DFT-r2SCAN gives an O atom (bonded to 2 In and 2 Zn; 2.61 Å from the defect) at an O vacancy holding one H (charge +1; as H on metal; the missing O was bonded to 1 In and 2 Ga; nearest metals Ga at 1.9 Å, Ga at 2.1 Å, In at 2.3 Å, Zn at 2.8 Å and Zn at 3.1 Å) in amorphous-phase InGaZnO4 (remark: such values missed their lab check; a learned potential made the glass; includes a lasting rearrangement of the glass) a ¹⁷O quadrupole coupling C_Q (eQV_zz/h) of -1.97 MHz and an electric field gradient asymmetry parameter of 0.82.